First-principles data

formula, symmetry, case, method, remark, result
cubic AlCoTi2, F-43m, -, WC, -, atomic volume 14.0 Å3/atom
Ge4AsP3, I4mm, at 6 GPa, vdW-DF3-opt1, -, atomic volume 17.3 Å3/atom
orthorhombic Sc4PAs3, Cmmm, "+3% uniaxial strain along [010], other dimensions held", DFT (r2SCAN), -, DOS within ~0.2 eV of E_F 0.103 states/eV per atom; energy relative to the unstrained structure 10.40 meV per atom; stress along the uniaxial loading direction (positive for tension) 5.235 GPa
hexagonal NiSr, P6_3/mmc, -, DFT (r2SCAN), -, atomic volume 24.9 Å3/atom
ZnSiO3, R3c, -, DFT (PBEsol), -, harmonic average of the effective mass of holes over crystal directions 1.986 m0; VRH shear modulus G 146.0 GPa; Young's modulus (Voigt–Reuss–Hill average) 366.5 GPa; stiffness matrix element C11 511.2 GPa; stiffness matrix element C12 191.7 GPa
orthorhombic Sc2SSe2, Immm, -, DFT (r2SCAN), -, atomic volume 23.3 Å3/atom
tetragonal CoRuZrSc, P4mm, -, HISS, -, computed E_gap 0.00 eV
tetragonal MgSrO2, P4/nmm, on the lattice of BaMgO2, hybrid DFT (HSE06), -, computed E_gap 4.12 eV
orthorhombic NbTaAl2O8, Immm, -, hybrid DFT (HSE06), doubtful: it includes the strain energy of another functional's geometry, formation energy referenced to the Cmmm phases of AlNbO4 and AlTaO4 0.238 meV per atom
cubic In2BaO4, Fd-3m, at 3 GPa, DFT (PBEsol), -, frequency of the lowest Γ-point optical mode (negative values denote imaginary frequencies) 92.68 cm^-1; direction-averaged optical dielectric constant 4.396; polarization-averaged long-wavelength refractive index 2.097; optical birefringence (extraordinary minus ordinary) 0.000
tetragonal Zn2Pd2Ca, I4/mmm, -, hybrid DFT (HSE06), -, computed E_gap 0.00 eV
tetragonal Zn3Pt, P4/mmm, -, HISS, -, DOS within ~0.2 eV of E_F 0.211 states/eV per atom; ⟨v_F⟩ 11.92 10⁵ m/s; stiffness matrix element C11 160.5 GPa; stiffness matrix element C12 80.49 GPa; stiffness matrix element C13 107.6 GPa; stiffness matrix element C33 84.28 GPa
tetragonal AuCuAg2Sb2, P-4m2, -, HSE12, -, DOS within ~0.4 eV of E_F 0.233 states/eV per atom; max. Γ phonon freq. (computed cell) 153.9 cm^-1
TiTaNi2Si2, Amm2, -, TM, -, atomic volume 13.4 Å3/atom
LaPbO2Br, I4mm, +2% biaxial strain in the (001) plane, DFT (PBEsol), -, energy relative to the unstrained structure 6.432 meV per atom; ⟨σ_∥⟩ (tension positive) 2.369 GPa
VTaNb, P3m1, -, DFT (PBEsol), -, "frequency of the lowest Γ-point optical mode (negative values denote imaginary frequencies) 104.5 cm^-1; ρ_ab (phonon-limited, 300 K) 33.09 μΩ·cm; 300 K lattice-scattering resistivity along c 29.54 μΩ·cm; λ_ep 1.162; mean free path l_e of conduction electrons at 300 K 1.914 nm"
rhombohedral Ga7NP3Sb3, R3m, -, DFT (r2SCAN), -, "density 5.066 g/cc; mean nearest-neighbour distance 2.342 angstrom; unit-cell parameter a 3.976 angstrom; c-axis length 68.99 angstrom; ⟨d_NN⟩ (Sb site, 4-fold coordination) 2.581 angstrom"
tetragonal GaNi5As, P4/mmm, -, SevenNet-l3i5 (machine-learned potential), -, stiffness matrix element C44 72.96 GPa; Poisson's ratio (Hill) 0.367; polycrystalline P-wave velocity 5.238 km/s; transverse wave speed c_T in a polycrystalline solid 2.403 km/s; Debye temperature from elastic constants 348.9 K
tetragonal AlB4N5, I-4m2, -0.75% biaxial strain in the (001) plane, TPSS, -, energy relative to the unstrained structure 1.851 meV per atom; ⟨σ_∥⟩ (tension positive) -5.455 GPa
tetragonal MnPtNi2, P4/mmm, -, DFT (PBEsol), without LO-TO splitting, top zone-centre optical mode 266 cm^-1
tetragonal GaAu, I4_1/amd, -, DFT (LDA), -, formation enthalpy -0.12 eV per atom
tetragonal AlWV, I4mm, -, DFT (PBEsol), without LO-TO splitting, top zone-centre optical mode 366 cm^-1
ilmenite NbLiO3, -, +1% biaxial strain in the (11-20) plane, optB88-vdW, -, energy relative to the unstrained structure 1.030 meV per atom; ⟨σ_∥⟩ (tension positive) 1.448 GPa
monoclinic TaLaBa2O6, C2/m, -3% biaxial strain in the (001) plane, G0W0+BSE, doubtful, electron–hole binding energy of the lowest direct excitonic state 0.616 eV; RI at 589 nm (incl. excitons) 2.160